Relaxed structures from a DFT study of the recoil ejection of Mo from the surface of bare β-Mo2N(001)

They can include metastable forms, forms that only their symmetry keeps from distorting, and reference structures, such as a clean host or a free molecule. Many lattices were held, and may come from another functional. Learned potentials proposed many of the starting structures, and made any amorphous part.

A slab (64 Mo and 32 N atoms), relaxed in r2SCAN with the first 48 atoms held:
96
Lattice="12.0144 0 0 0 12.0144 0 0 0 20.4" pbc="T T F"
Mo 3.004 0 2
Mo 9.011 0 2
Mo 0 3.004 2
Mo 6.007 3.004 2
Mo 3.004 6.007 2
Mo 9.011 6.007 2
Mo 0 9.011 2
Mo 6.007 9.011 2
N 4.505 1.502 2.111
N 10.513 1.502 2.111
N 1.502 4.505 2.111
N 7.509 4.505 2.111
N 4.505 7.509 2.111
N 10.513 7.509 2.111
N 1.502 10.513 2.111
N 7.509 10.513 2.111
Mo 0 0 2.221
Mo 6.007 0 2.221
Mo 3.004 3.004 2.221
Mo 9.011 3.004 2.221
Mo 0 6.007 2.221
Mo 6.007 6.007 2.221
Mo 3.004 9.011 2.221
Mo 9.011 9.011 2.221
Mo 1.502 1.502 3.975
Mo 7.509 1.502 3.975
Mo 4.505 4.505 3.975
Mo 10.513 4.505 3.975
Mo 1.502 7.509 3.975
Mo 7.509 7.509 3.975
Mo 4.505 10.513 3.975
Mo 10.513 10.513 3.975
N 3.004 0 4.085
N 9.011 0 4.085
N 0 3.004 4.085
N 6.007 3.004 4.085
N 3.004 6.007 4.085
N 9.011 6.007 4.085
N 0 9.011 4.085
N 6.007 9.011 4.085
Mo 4.505 1.502 4.196
Mo 10.513 1.502 4.196
Mo 1.502 4.505 4.196
Mo 7.509 4.505 4.196
Mo 4.505 7.509 4.196
Mo 10.513 7.509 4.196
Mo 1.502 10.513 4.196
Mo 7.509 10.513 4.196
N 1.501 1.502 6.097
N 7.509 1.502 6.098
N 4.505 4.505 6.097
N 10.512 4.506 6.097
N 1.502 7.509 6.097
N 7.509 7.509 6.098
N 4.505 10.513 6.097
N 10.512 10.513 6.097
Mo -0.001 0 6.223
Mo 6.007 0 6.223
Mo 3.003 3.003 6.223
Mo 9.01 3.004 6.223
Mo 0 6.007 6.223
Mo 6.007 6.007 6.223
Mo 3.003 9.011 6.223
Mo 9.011 9.011 6.223
Mo 3.003 0 6.35
Mo 9.01 0 6.35
Mo -0.001 3.004 6.35
Mo 6.007 3.004 6.35
Mo 3.004 6.007 6.349
Mo 9.011 6.008 6.35
Mo 0 9.011 6.35
Mo 6.007 9.011 6.35
Mo 4.505 1.502 7.996
Mo 10.512 1.502 7.996
Mo 1.501 4.505 7.996
Mo 7.509 4.506 7.995
Mo 4.505 7.509 7.996
Mo 10.513 7.51 7.996
Mo 1.501 10.513 7.996
Mo 7.509 10.513 7.996
Mo 1.502 1.502 8.105
Mo 7.509 1.502 8.104
Mo 4.505 4.506 8.104
Mo 10.512 4.506 8.104
Mo 1.502 7.509 8.104
Mo 7.509 7.509 8.104
Mo 4.505 10.513 8.104
Mo 10.512 10.513 8.105
N 0 0.001 8.425
N 6.007 0.001 8.425
N 3.003 3.004 8.425
N 9.01 3.004 8.425
N 0 6.008 8.425
N 6.007 6.008 8.425
N 3.004 9.011 8.425
N 9.011 9.011 8.425
